Simulation summary

[r2SCAN] HgS2Se2Zn3 (R3m, No. 160), (0001) plane strained biaxially by +2%, remaining dimensions unchanged: E_strain = 7.631 meV per atom, ⟨σ∥⟩ (tension positive) = 2.673 GPa
[PBEsol] Zr2Ti4GeAs2 (Amm2), +2% biaxial strain in the (001) plane: E_strain = 7.708 meV per atom, ⟨σ∥⟩ (tension positive) = 4.040 GPa
[r2SCAN] B1 gallium(III) nitride, (110) plane strained biaxially by +1.5%, remaining dimensions unchanged: E_strain = 7.855 meV per atom, ⟨σ∥⟩ (tension positive) = 8.652 GPa
[rigid-ion Morse (force field)] hexagonal gadolinium(III) oxide (P-3m1, No. 164), +0.5% (10-10) biaxial strain: E_strain = -0.126 meV per atom, ⟨σ∥⟩ (tension positive) = -0.260 GPa
[r2SCAN] AgCa2Ga4Pd3 (P-4m2, No. 115), (001) plane strained biaxially by +1%, remaining dimensions unchanged (remark: doubtful): E_strain = 1.746 meV per atom
[SG4] InGeP (P3m1), +0.75% biaxial strain in the (0001) plane: E_strain = 1.047 meV per atom, ⟨σ∥⟩ (tension positive) = 0.994 GPa
[PBEsol] PbPt7 (Fm-3m, No. 225), -1% (110) biaxial strain: E_strain = 2.092 meV per atom, ⟨σ∥⟩ (tension positive) = -2.143 GPa
[rigid-ion Morse (force field)] ordered Sn0.25Ge0.75O2 (C2/m, No. 12), +2% [100] uniaxial strain, lateral dimensions fixed: E_strain = 4.776 meV per atom, uniaxial tensile stress (negative in compression) = 7.480 GPa
[CHGNet 0.3.0 (machine-learned potential)] Ba2Fe3O8Y (P4/mmm, No. 123), (100) plane strained biaxially by -2.25%, remaining dimensions unchanged: E_strain = 9.581 meV per atom, ⟨σ∥⟩ (tension positive) = -5.430 GPa
[PET-OMAD-S (machine-learned potential)] Ba4Hf3O10 (I4/mmm), -3% uniaxial strain along [001], other dimensions held: E_strain = 11.59 meV per atom, uniaxial tensile stress (negative in compression) = -8.599 GPa
[rev-vdW-DF2] ZrTiSe2H2Br2 (R3m), -1.5% biaxial strain in the (0001) plane: E_strain = 5.116 meV per atom, ⟨σ∥⟩ (tension positive) = -3.046 GPa
[r2SCAN+D3(BJ)] As2F2O6Zr (P-3m1, No. 164), ε_[0001] = -1.2%, uniaxial (remark: doubtful: it relaxed to a cell whose proportions differ from the given one's by over 8%): E_strain = 0.309 meV per atom, uniaxial tensile stress (negative in compression) = -0.108 GPa
[PET-MAD-S 1.6 (machine-learned potential)] hexagonal lanthanum(III) oxide (P-3m1, No. 164), [11-20]–[1-100] shear strain: +1.8%: E_strain = 0.582 meV per atom, σ_shear = 0.628 GPa
[PET-OMat-S (machine-learned potential)] Co5NiPd4 (P3m1, No. 156), +2% [1-100] uniaxial strain, lateral dimensions fixed: E_strain = 4.257 meV per atom, uniaxial tensile stress (negative in compression) = 5.196 GPa
[MACE-MPA-0 (machine-learned potential)] BiInZr4 (Cmmm, No. 65), (100) plane strained biaxially by +3%, remaining dimensions unchanged: E_strain = 25.17 meV per atom, ⟨σ∥⟩ (tension positive) = 5.405 GPa
[r2SCAN] Na2SSe3Ta2 (P3m1, No. 156), -2% (0001) biaxial strain: E_strain = 9.471 meV per atom, ⟨σ∥⟩ (tension positive) = -3.894 GPa
[PET-OMat-S (machine-learned potential)] CuO2Zn (P3m1, No. 156), ε_[1-100] = +1%, uniaxial: E_strain = 0.423 meV per atom, uniaxial tensile stress (negative in compression) = 1.076 GPa
[rigid-ion Morse (force field)] tetragonal strontium titanium oxide (I4/mcm, No. 140), -1% (001) biaxial strain (remark: doubtful): E_strain = 1.990 meV per atom, ⟨σ∥⟩ (tension positive) = -2.683 GPa
[MACE-MPA-0 (machine-learned potential)] Al4GeSnTe2 (I-4, No. 82), ε_[110] = -1.2%, uniaxial: E_strain = 0.753 meV per atom, uniaxial tensile stress (negative in compression) = -0.699 GPa
[PBEsol] Hg3Zn5S6Se2 (P3m1), -1.6% biaxial strain in the (0001) plane: E_strain = 4.142 meV per atom, ⟨σ∥⟩ (tension positive) = -1.782 GPa
[r2SCAN] Au8InPd2Sn (P-1, No. 2), -1.5% (001) biaxial strain (remark: doubtful): E_strain = 2.780 meV per atom
[PBEsol] Cu5NiPt4 (P4/mmm, No. 123), (001) plane strained biaxially by +2%, remaining dimensions unchanged: E_strain = 13.76 meV per atom, ⟨σ∥⟩ (tension positive) = 8.522 GPa
[r2SCAN] Ba2BiKO5 (Immm, No. 71), (010) plane strained biaxially by -1.5%, remaining dimensions unchanged: E_strain = 5.696 meV per atom, ⟨σ∥⟩ (tension positive) = -3.352 GPa
[GFN1-xTB (tight binding)] Al4As4InSb (I-4m2, No. 119), +2.4% (001) biaxial strain: E_strain = 2.886 meV per atom, ⟨σ∥⟩ (tension positive) = 0.728 GPa